First-principles data

Q: What does r²SCAN+rVV10 give for one Hf atom on free-standing monolayer 1T-PtS2 with one S vacancy in the upper face (at the transition state for passing through)?
A: The z − z_mid, with z_mid the mid-plane of the sheet is -2.25 Å, the Bader charge on the Hf atom is 1.72 e, the Hirshfeld magnetic moment of Hf is 0.47 μB, the total magnetic moment is 2 μB, the d_min(Hf–S) is 2.33 Å and the d_min(Hf–Pt) is 2.93 Å.

Task: estimate the RPBE//r²SCAN+rVV10 result for the reaction PH2C(CH3)3(g) → PHC(CH3)3* + H* (dissociative adsorption) at the two atoms of one dimer (bare Si and bare Si) on clean Si(001) 2×1 (2.36 nm² supercell) (remark: r2SCAN+rVV10 missed its lab check on barriers).
Answer: activation energy from the adsorbed state 0.58 eV, transition state energy with respect to the isolated reactants -0.16 eV and energy barrier of the reverse step 1.20 eV

Task: estimate the rev-vdW-DF2 on r²SCAN+rVV10 geometries result for one NO molecule on free-standing monolayer h-BN with a triangular nine-atom hole (six B and three N) whose 9 rim atoms each carry one H (in its physisorption well on the way out).
Answer: total spin magnetic moment 1 μB

Q: What does B2GP-PLYP-D3(BJ)//ωB97X-D3(BJ) give for the gas-phase dissociative electron attachment e⁻ + BMe2(SMe) → BMe2 + SMe⁻ (remark: not checked against measurements)?
A: The thermodynamic threshold energy at 0 K is 2.76 eV.

Q: What does rev-vdW-DF2 give for the fragmentation of adsorbed Ir(C2H4) into one Ir adatom and adsorbed C2H4 on Ir(111) already carrying 3.9 I adatoms per square nanometer (supercell area of 1.03 nm²) (remark: this method puts whole depositions too far uphill)?
A: The reaction energy with each species adsorbed separately is 0.51 eV.

Q: What does r²SCAN+rVV10 give for OH on fluorinated monoclinic ZrO2(-111) with 18.0 F/nm² (coverage 0.75 × 10¹⁴ cm⁻², molecular state) (remark: the surface is metastable, as it has a lower form)?
A: The E_def,surf is 0.35 eV, the adsorbate deformation energy is 0.01 eV, the interaction energy between the deformed adsorbate and the deformed surface is -1.19 eV, the nonlocal dispersion contribution to the adsorption energy is -0.15 eV, the ΔE_ZPE on adsorption is 0.10 eV and the highest-frequency harmonic mode of the adsorbate is 3380 cm^-1.

Q: What does a collision-limit estimate on CCSD(T)//PBE0-D3(BJ) give for the gas-phase reaction W(CO)3 → W(CO)2 + CO (remark: not checked against measurements)?
A: The upper bound on log10(k∞/s⁻¹) at 200 °C is -10.3, the upper bound on log10(k∞/s⁻¹) at 300 °C is -5.2 and the upper bound on log10(k∞/s⁻¹) at 400 °C is -1.6.

Q: What does DFT-r2SCAN give for S at the Mo(110)/Ru(0001) coincidence interface (one solute atom per 1.05 nm², with Ru strained 3% and 0.9% to fit a 15:16 surface-cell match at 24.7° rotation) (remark: not checked against measurements; an idealized interface, with no sites tried inside the Ru)?
A: The ΔE_seg for the most stable segregation site, bulk Mo substitutional reference (negative = attractive) is -1.41 eV.

Q: What does RPBE//rev-vdW-DF2 give for the elementary step CH3* + * → CH2* + H* on CoSi2(111) with Si termination?
A: The activation energy (Ea) relative to the adsorbed reactant state is 0.85 eV.

Task: estimate the HISS result for a regular Si-Si bond near the SiO2/Si(001) interface (model 3) (Δz = 1.6 Å into Si from interface 1, bonded to 1 O, 3 Si) (remark: one site in one model; shallow levels aren't counted).
Answer: defect charge stable across the Si bandgap 0.00 e

Q: What does ωB97M-V//ωB97X-D3(BJ) give for the gas-phase ion-pair formation e⁻ + c-C4H8 → C4H7⁺ (SMILES [CH]1CCC1) + H⁻ + e⁻ (parent molecule: cyclobutane) (remark: not checked against measurements)?
A: The thermodynamic threshold energy at 0 K is 10.28 eV.

Q: What does detailed balance with unit sticking on optB88-vdW//rev-vdW-DF2 give for HF adsorbate on NbSi2(10-12), Si-terminated (remark: the same calculation in rev-vdW-DF2 missed its lab check on binding energies)?
A: The log10 k_des (s⁻¹) at 200 °C is 11.7, the log10 k_des (s⁻¹) at 300 °C is 12.0 and the log10 k_des (s⁻¹) at 400 °C is 12.2.

Task: estimate the rev-vdW-DF2 result for ditungsten nitride (R-3m).
Answer: d_min(N-N) 2.868 Å, d_min(N-W) 2.165 Å and d_min(W-W) 2.818 Å

Task: estimate the r²SCAN+rVV10 result for wurtzite AlN with Sc on 41.7% of the cation sites ((0001) film at -3% biaxial strain, one quasi-random Al28Sc20N48 cell) (remark: this method missed its lab check).
Answer: high-frequency relative permittivity ε∞ perpendicular to c 5.12 and electronic dielectric constant along [0001] 5.32

Task: estimate the DFT-r2SCAN result for the (Mg_Al–B_Al) defect complex in wurtzite aluminum nitride (P6_3mc) (most stable configuration of each charge state) (remark: not checked against measurements).
Answer: P_min (q = -1, EF at VBM), lowest principal value of the elastic dipole tensor Pij (P > 0 for expansion) -13.6 eV, intermediate principal value of the force dipole tensor (elastic dipole, positive for dilation of the crystal) in the -1 charge state, EF at the valence band top -3.8 eV and highest elastic dipole principal value for the defect with charge -1, Fermi level at the top of the valence band (expansion positive) -1.6 eV

Task: estimate the DFT (LDA) result for B-substituted wurtzite GaN (4.17% cation-site substitution) (biaxially strained (+2%) (0001) film, single Ga46B2N48 SQS, coherent polarization reversal through the layered hexagonal phase).
Answer: ferroelectric polarization Ps along c, half of the total reversal 2P_s 131.3 μC cm⁻²

Task: estimate the scalar-relativistic r²SCAN result for an isolated pair of neutral Si and Ti atoms (lowest electronic state found, the interaction energy over the bare nuclei's repulsion) (remark: not checked against measurements).
Answer: interatomic screening function at 0.45 Å separation 0.0936, interatomic screening function at 0.5 Å separation 0.0772, interatomic screening function at 0.6 Å separation 0.0553 and interatomic screening function at 0.7 Å separation 0.0419

Q: What does DFT-HSE06 give for the point defect Pb_Hf in monoclinic hafnium oxide (P2_1/c) (remark: this charge state isn't settled)?
A: The Pb–O nearest-neighbour bond length for charge +2 is 2.08 Å, the off-center distance of the Pb dopant, charge state +2 is 0.20 Å, the Pb–O nearest-neighbour bond length for charge 0 is 2.09 Å, the off-center distance of the Pb dopant, charge state 0 is 0.04 Å, the Pb–O nearest-neighbour bond length for charge -2 is 2.23 Å and the off-center distance of the Pb dopant, charge state -2 is 0.11 Å.

Q: What does rev-vdW-DF2 on r²SCAN+rVV10 geometries give for single Au atom on a suspended 1T-PtSe2 monolayer containing a single Pt vacancy (remark: not checked against measurements; a trap on the path costs more to leave; leaving the opening costs more)?
A: The energy barrier for penetration through the sheet from below, measured from the landing site is 1.36 eV.

Q: What does ωB97X-D3(BJ) (ωB97X-V for some structures) give for the gas-phase oxidative addition MoCp(CO)(NO) + SiH4 → MoH(SiH3)Cp(CO)(NO) (remark: the bond is only partly broken in the product)?
A: The S(products) − S(reactants) at 298 K and 1 bar is -151.7 J/(mol K) and the change in zero-point energy on reaction is 8.7 kJ/mol.

Q: What does ωB97M-V//ωB97X-D3(BJ) give for the gas-phase dissociation SnMe2F⁺ → SnMeF + CH3⁺ (remark: not checked against measurements)?
A: The dissociation energy at 0 K is 3.98 eV.

Q: What does LAK on r²SCAN geometries give for an O atom (bonded to 4 Zn; 2.78 Å from the defect) at an O vacancy holding one H (charge -1; as H on metal; the missing O was bonded to 1 In, 1 Ga and 1 Zn; nearest metals Ga at 1.4 Å, In at 1.7 Å, Zn at 2.2 Å, Zn at 3.3 Å and In at 3.5 Å) in InGaZnO4 in the amorphous phase (remark: such values missed their lab check; a learned potential made the glass; metals trap two of the electrons, and in HSE06 such forms are almost never as stable as charge +1)?
A: The ¹⁷O quadrupolar coupling constant C_Q is 2.50 MHz.

Task: estimate the PBE0-D3(BJ)//ωB97X-D3(BJ) result for the gas-phase dissociative ionization e⁻ + SnCl3(OtBu) → SnCl3 + OtBu⁺ (rearranged) + 2 e⁻ (remark: not checked against measurements).
Answer: thermodynamic threshold energy at 0 K 8.90 eV

Task: estimate the harmonic transition-state theory on RPBE//rev-vdW-DF2 result for breakdown of Al(C2H5)3Br already adsorbed on Al/Sc-terminated Al3Sc(111) into Al(C2H5)2Br* and C2H5* (remark: DFT didn't follow the whole path).
Answer: log10 of the forward rate constant in s⁻¹ at 200 °C 7.4, log10 of the forward rate constant in s⁻¹ at 300 °C 8.1, log10 of the forward rate constant in s⁻¹ at 400 °C 8.7 and log10 of the backward rate constant in site⁻¹ s⁻¹ at 300 °C and unit coverages 5.9

Q: What does DD-PBE0 give for fluorine substituting for oxygen in amorphous indium gallium zinc oxide (In:Ga:Zn = 1:1:2) (at an O site with original bond lengths of 1.80 and 1.88 Å (Ga–O) and 1.96 Å (Zn–O), EF at the CBM, relative to ½F2 and ½O2) (remark: a learned potential made the glass; not checked against measurements; one site in one model)?
A: The formation energy in charge state +1 is 0.36 eV and the formation energy in charge state -1 is 0.46 eV.

Q: What does r²SCAN+rVV10 give for polar orthorhombic ZrO2 (space group 29) with cation-site Yb at 18.8% and compensating O vacancies on 4.69% of the O sublattice (fully relaxed, one Zr26Yb6O61 special quasirandom structure (SQS), single-domain, x_1 along the long axis and x_3 along P, with P referenced to fluorite) (remark: not checked against measurements; the polar phase is strongly distorted)?
A: The stiffness tensor element c11 is 324 GPa, the stiffness tensor element c22 is 395 GPa, the stiffness tensor element c33 is 374 GPa, the stiffness tensor element c23 is 131 GPa, the stiffness tensor element c13 is 93 GPa and the stiffness tensor element c12 is 130 GPa.

Q: What does transition-state theory on r²SCAN+rVV10 give for the reaction H* + H* → H2(g) (recombinative desorption) at neighbouring atoms of two dimers in one row (Si-H and Sn-H) on H-covered Si(001)-2×1 (2.36 nm² supercell) (remark: this method missed its lab check on barriers)?
A: The log10(k/s⁻¹) at 400 °C is 1.4, the log10(k/s⁻¹) at 600 °C is 4.2, the log10(k/s⁻¹) at 800 °C is 6.0 and the log10(k/s⁻¹) at 1000 °C is 7.2.

Q: What does PBE0-D3(BJ)/SMD//B3LYP-D4 give for hydrolytic cleavage of the silicon–carbon bond in Si(OH)F2-CH2SiH3 (a molecular model for SiC or SiCO) by liquid water (3 additional explicit water molecules, pure water, associative mechanism) (remark: this method missed its lab check; the change with temperature is unreliable)?
A: The log10 of the reaction rate per bond in 1/s from the Eyring equation for pure water at 80 °C is -12.0 and the log10 of the reaction rate per bond in 1/s from the Eyring equation for pure water at 160 °C is -9.0.

Q: What does scalar-relativistic ωB97M-V give for the Al–Bi pair (neutral atoms, isolated) (lowest-energy electronic solution found, vs. two non-interacting atoms) (remark: not checked against measurements)?
A: The V(r = 0.25 Å) is 10113.4 eV, the V(r = 0.3 Å) is 6511.8 eV, the V(r = 0.35 Å) is 4409.9 eV, the V(r = 0.4 Å) is 3090.9 eV, the V(r = 0.45 Å) is 2213.2 eV and the V(r = 0.5 Å) is 1616.0 eV.

Q: What does DFT-r2SCAN give for fluorine substituting for oxygen in amorphous indium gallium zinc oxide (In:Ga:Zn = 2:2:1) (at an O site with original bond lengths of 1.88 and 1.93 Å (Ga–O) and 2.13 Å (In–O), EF at the CBM, relative to ½F2 and ½O2) (remark: a learned potential made the glass; not checked against measurements; one site in one model)?
A: The formation energy in charge state +1 is -0.70 eV.

Q: What does DFT-r2SCAN give for an O atom (bonded to 4 In; 3.31 Å from the defect) at interstitial H (charge -1; as a hydroxyl; nearest metals In at 2.3 Å, In at 2.7 Å, Zn at 2.8 Å, In at 2.8 Å and Zn at 3.0 Å) in amorphous In-Zn-O with In:Zn = 1:1 (remark: not checked against measurements; a learned potential made the glass; it may ionize in a larger cell; metals trap two of the electrons, and in HSE06 such forms are almost never as stable as charge +1; includes a lasting rearrangement of the glass; without the cell's charged background, about 0.2 eV higher per unit of positive charge; with the core hole its sign may differ)?
A: The ΔEB(O 1s, initial state) with respect to the pristine-film O average is 0.48 eV and the initial-state chemical shift of the O 1s XPS binding energy from the same atom's defect-free value is -0.16 eV.

Task: estimate the scalar-relativistic Hartree-Fock result for the O–I pair (neutral atoms, isolated) (head-on approach along the lowest potential curve found, at the stated c.m. energy) (remark: not checked against measurements).
Answer: closest-approach distance at 1 eV 1.660 Å, closest-approach distance at 3 eV 1.535 Å, closest-approach distance at 10 eV 1.358 Å, closest-approach distance at 30 eV 1.172 Å, closest-approach distance at 100 eV 0.940 Å and closest-approach distance at 300 eV 0.698 Å